LC-ωPBE-D3(BJ)/SMD//B3LYP-D4 predicts that the aqueous cleavage of the Si-As bond of SiF3-AsH2 (a cluster model of arsenic-doped silicon) by water (3 additional explicit water molecules, pure water, associative mechanism) (remark: this method missed its lab check) has a Gibbs energy barrier at 25 °C (largest rise from the reactants or any minimum reached first) of 41.4 kJ/mol and a log10 of the Eyring rate per bond in s⁻¹ (25 °C, in pure water) of 5.5.

DLPNO-CCSD(T)/CBS//B3LYP-D4 plus ωB97M-V/SMD solvation predicts that wet etching of the Si-N bond in SiF$_{2}$-NH of the ring cluster SiF$_{2}$NH(SiH$_{2}$NH) (silicon nitride model) by HF and H$_{3}$O⁺ (3 additional explicit water molecules, 1 M preassociated etchant, associative pathway) (remark: this method missed its lab check; rough, as its top isn't a saddle; ωB97M-V's Si-N barriers are far below those from measured etch rates) has a Gibbs energy barrier at 25 °C (largest rise from the reactants or any minimum reached first) of 27.2 kJ/mol and a log10 of the Eyring rate per bond in s⁻¹ (25 °C, 1 mol/L of preassociated etchant) of 8.0.

ωB97M-V/SMD//B3LYP-D4 gives the Si–Si cleavage step in silicon wet etching by aqueous HF$_{2}$⁻ with NH$_{4}$⁺ (cluster model Si(SiH$_{3}$)$_{3}$-SiH$_{3}$) (explicit solvation by 3 extra waters, 1 molar etchant in preassociated form, direct channel, not via an adduct) (remark: this method missed its lab check) a Gibbs energy barrier at 25 °C (largest rise from the reactants or any minimum reached first) of 135.7 kJ/mol and a log10 of the Eyring rate per bond in s⁻¹ (25 °C, 1 mol/L of preassociated etchant) of -11.0.

PBE0-D3(BJ)/SMD//B3LYP-D4 gives the aqueous cleavage of the Si-H bond of Si(SiH3)F2-H (a cluster model of silicon) by OH⁻ with N(CH3)4⁺ (3 further explicit waters, etchant at 1 mol/L, its parts already together, associative path) (remark: this method missed its lab check; another path, with a much lower barrier, may be taken instead) a Gibbs energy barrier at 25 °C (largest rise from the reactants or any minimum reached first) of 56.0 kJ/mol and a log10 of the Eyring rate per bond in s⁻¹ (25 °C, 1 mol/L of preassociated etchant) of 3.0.